{"compound": "N dangling bond bonded to two Si, close to the interface of Si3N4 on polar Al0.25Ga0.75N faces", "system": "3.3 Å into the amorphous Si3N4 from interface 2, the N face, (000-1), of Al0.25Ga0.75N against Si3N4, total charge 0, reaction: N• + H2 → N-H + H", "method": "RPBE + transition-state theory with a kT/h prefactor", "remark": "one path at one site in one model; the released atom ends up bonded, not free; more than one step, with one saddle converged; the reactants have a lower arrangement; not checked against measurements", "common logarithm of the forward rate coefficient in s⁻¹, with zero-point correction, at 125 °C": 10.5, "common logarithm of the forward rate coefficient in s⁻¹, with zero-point correction, at 400 °C": 11.7}
{"compound": "intact Zn–O bond near the amorphous Al2O3/amorphous InGa3Zn2O8 interface", "system": "1.6 Å into the amorphous InGa3Zn2O8 from interface 1, total charge 0, reaction: Zn-O + H2O → Zn-OH + H-O", "method": "r2SCAN+rVV10 + transition-state theory with a kT/h prefactor", "remark": "one path at one site in one model; the bonds that change differ from those named; not checked against measurements", "common logarithm of the forward rate coefficient in s⁻¹, with zero-point correction, at 125 °C": 4.2, "common logarithm of the forward rate coefficient in s⁻¹, with zero-point correction, at 400 °C": 8.0, "log10 of the backward rate constant in s⁻¹, including ZPE correction, at 125 °C": 8.3, "log10 of the backward rate constant in s⁻¹, including ZPE correction, at 400 °C": 10.4}
{"compound": "V_O defect in the interface region of a-Al2O3 on a-InGaZn4O7", "system": "0.2 Å into the amorphous Al2O3 from interface 1, total charge 0, reaction: the O vacancy + H2 → 2 H on its cations", "method": "HISS + transition-state theory with a kT/h prefactor", "remark": "one path at one site in one model; not checked against measurements", "common logarithm of the forward rate coefficient in s⁻¹, with zero-point correction, at 125 °C": 7.3, "common logarithm of the forward rate coefficient in s⁻¹, with zero-point correction, at 400 °C": 9.8, "log10 of the backward rate constant in s⁻¹, including ZPE correction, at 125 °C": -7.2, "log10 of the backward rate constant in s⁻¹, including ZPE correction, at 400 °C": 1.2}
{"compound": "O vacancy near the interface of SiO2 on Si0.75Ge0.25(001) strained to Si", "system": "0.9 Å into the Si0.75Ge0.25 from interface 1, total charge 0, reaction: Si-Si + H2 → Si-H + H-Si", "method": "r2SCAN+rVV10 + transition-state theory with a kT/h prefactor", "remark": "one path at one site in one model; the reactants have a lower arrangement; not checked against measurements", "common logarithm of the forward rate coefficient in s⁻¹, with zero-point correction, at 125 °C": -4.8, "common logarithm of the forward rate coefficient in s⁻¹, with zero-point correction, at 400 °C": 2.7}
{"compound": "a Si dangling bond (backed by two Si and one O) near the interface of HfO2/SiO2 on Si(001)", "system": "0.6 Å into the Si from interface 1, the upper (001) face of Si against SiO2, total charge 0, reaction: Si-H + H2O → Si-OH + H2", "method": "HISS + transition-state theory with a kT/h prefactor", "remark": "one path at one site in one model; the molecule starts bonded to another atom; not checked against measurements", "common logarithm of the forward rate coefficient in s⁻¹, with zero-point correction, at 125 °C": -32.8, "common logarithm of the forward rate coefficient in s⁻¹, with zero-point correction, at 400 °C": -13.9}
{"compound": "regular network O atom close to the interface in model 2 of amorphous SiO2 on amorphous InGaZnO4", "system": "1.3 Å into the amorphous InGaZnO4 from interface 2, total charge +1, reaction: O-H → H on another O, sought towards the channel's middle", "method": "HISS + transition-state theory with a kT/h prefactor", "remark": "one path at one site in one model; not checked against measurements", "common logarithm of the forward rate coefficient in s⁻¹, with zero-point correction, at 125 °C": -3.8, "common logarithm of the forward rate coefficient in s⁻¹, with zero-point correction, at 400 °C": 3.2, "log10 of the backward rate constant in s⁻¹, including ZPE correction, at 125 °C": 9.6, "log10 of the backward rate constant in s⁻¹, including ZPE correction, at 400 °C": 11.2}
{"compound": "a Si dangling bond (backed by three N) near the interface of Si3N4 on the polar faces of GaN", "system": "1.0 Å into the amorphous Si3N4 from interface 2, the N face, (000-1), of GaN against Si3N4, total charge 0, reaction: Si• + H2O → Si-OH + H", "method": "HSE06 + transition-state theory with a kT/h prefactor", "remark": "one path at one site in one model; the released atom ends up bonded, not free; not checked against measurements", "common logarithm of the forward rate coefficient in s⁻¹, with zero-point correction, at 125 °C": 9.1, "common logarithm of the forward rate coefficient in s⁻¹, with zero-point correction, at 400 °C": 10.9}
{"compound": "a Si dangling bond (backed by three O) near the interface of SiO2 on the polar faces of 4H-SiC", "system": "4.6 Å into the amorphous SiO2 from interface 1, the Si face, (0001), of 4H-SiC against SiO2, total charge 0, reaction: Si• + H2O → Si-OH + H", "method": "HSE06 + transition-state theory with a kT/h prefactor", "remark": "one path at one site in one model; a higher saddle may be missing; not checked against measurements", "common logarithm of the forward rate coefficient in s⁻¹, with zero-point correction, at 125 °C": 4.6, "common logarithm of the forward rate coefficient in s⁻¹, with zero-point correction, at 400 °C": 8.3, "log10 of the backward rate constant in s⁻¹, including ZPE correction, at 125 °C": -4.6, "log10 of the backward rate constant in s⁻¹, including ZPE correction, at 400 °C": 2.8}
{"compound": "V_O near the a-Al2O3/bixbyite-In2O3(001) interface", "system": "0.0 Å into the amorphous Al2O3 from interface 2, total charge +1, reaction: H in the O vacancy → the vacancy + H on a nearby anion", "method": "HISS + transition-state theory with a kT/h prefactor", "remark": "one path at one site in one model; not checked against measurements", "common logarithm of the forward rate coefficient in s⁻¹, with zero-point correction, at 125 °C": -13.8, "common logarithm of the forward rate coefficient in s⁻¹, with zero-point correction, at 400 °C": -2.7}
{"compound": "N dangling bond bonded to two Si, close to the interface of Si2N2O on (001) Si", "system": "4.7 Å into the amorphous Si2N2O from interface 2, total charge 0, reaction: N-H + H′2 → N-H′ + HH′", "method": "HISS + transition-state theory with a kT/h prefactor", "remark": "one path at one site in one model; not checked against measurements", "common logarithm of the forward rate coefficient in s⁻¹, with zero-point correction, at 125 °C": -23.5, "common logarithm of the forward rate coefficient in s⁻¹, with zero-point correction, at 400 °C": -8.4, "log10 of the backward rate constant in s⁻¹, including ZPE correction, at 125 °C": -23.5, "log10 of the backward rate constant in s⁻¹, including ZPE correction, at 400 °C": -8.4}
{"compound": "V_O defect in the interface region of a-Al2O3 on a-InGaZnO4", "system": "1.6 Å into the amorphous InGaZnO4 from interface 2, total charge +1, reaction: H in the O vacancy → the vacancy + H on a nearby anion", "method": "HSE06 + transition-state theory with a kT/h prefactor", "remark": "one path at one site in one model; not checked against measurements", "common logarithm of the forward rate coefficient in s⁻¹, with zero-point correction, at 125 °C": -6.0, "common logarithm of the forward rate coefficient in s⁻¹, with zero-point correction, at 400 °C": 1.9}
{"compound": "a Si dangling bond (backed by two Si and one O) near the interface of Hf0.5Zr0.5O2/SiO2 on Si(001)", "system": "0.5 Å into the Si from interface 4, the lower (001) face of Si against SiO2, total charge 0, reaction: Si• + H2 → Si-H + H", "method": "LC-ωPBE + transition-state theory with a kT/h prefactor", "remark": "one path at one site in one model; the released atom ends up bonded, not free; the same calculation in HSE06 missed its lab check", "common logarithm of the forward rate coefficient in s⁻¹, with zero-point correction, at 125 °C": 2.9, "common logarithm of the forward rate coefficient in s⁻¹, with zero-point correction, at 400 °C": 7.2, "log10 of the backward rate constant in s⁻¹, including ZPE correction, at 125 °C": -3.0, "log10 of the backward rate constant in s⁻¹, including ZPE correction, at 400 °C": 3.7}
{"compound": "Si4O5N2 on Si(001)", "system": "Si dangling bond (backed by three Si, a centre of the Pb family) near the interface, 0.9 Å into the Si from interface 1, total charge -1, reaction: Si-H + H in a bond of the channel → bare Si + H2", "method": "r2SCAN + transition-state theory with a kT/h prefactor", "remark": "one path at one site in one model; the bonds that change differ from those named; the same calculation in HSE06 missed its lab check", "common logarithm of the forward rate coefficient in s⁻¹, with zero-point correction, at 125 °C": 6.0, "common logarithm of the forward rate coefficient in s⁻¹, with zero-point correction, at 400 °C": 9.1}
{"compound": "V_O defect in the interface region of a-HfO2 on a-In2O3", "system": "0.3 Å into the amorphous In2O3 from interface 2, total charge +1, reaction: H in the O vacancy → the vacancy + H on a nearby anion", "method": "HSE06 + transition-state theory with a kT/h prefactor", "remark": "one path at one site in one model; not checked against measurements", "common logarithm of the forward rate coefficient in s⁻¹, with zero-point correction, at 125 °C": -4.4, "common logarithm of the forward rate coefficient in s⁻¹, with zero-point correction, at 400 °C": 2.9}
{"compound": "normal O site near the interface of an amorphous Al2O3 film on amorphous In3GaZn2O8", "system": "0.1 Å into the amorphous In3GaZn2O8 from interface 1, total charge +1, reaction: O-H → H on another O, sought towards the channel's middle", "method": "HSE06 + transition-state theory with a kT/h prefactor", "remark": "one path at one site in one model; not checked against measurements", "common logarithm of the forward rate coefficient in s⁻¹, with zero-point correction, at 125 °C": 9.2, "common logarithm of the forward rate coefficient in s⁻¹, with zero-point correction, at 400 °C": 11.0, "log10 of the backward rate constant in s⁻¹, including ZPE correction, at 125 °C": 5.2, "log10 of the backward rate constant in s⁻¹, including ZPE correction, at 400 °C": 8.6}
{"compound": "a regular Si-O bond near the interface of Al2O3 on Si(001)", "system": "0.0 Å into the Si from interface 1, the upper (001) face of Si against Al2O3, total charge 0, reaction: Si-O + H2O → Si-OH + H-O", "method": "r2SCAN + transition-state theory with a kT/h prefactor", "remark": "one path at one site in one model; the bonds that change differ from those named; not checked against measurements", "common logarithm of the forward rate coefficient in s⁻¹, with zero-point correction, at 125 °C": -13.5, "common logarithm of the forward rate coefficient in s⁻¹, with zero-point correction, at 400 °C": -2.5, "log10 of the backward rate constant in s⁻¹, including ZPE correction, at 125 °C": 2.4, "log10 of the backward rate constant in s⁻¹, including ZPE correction, at 400 °C": 6.9}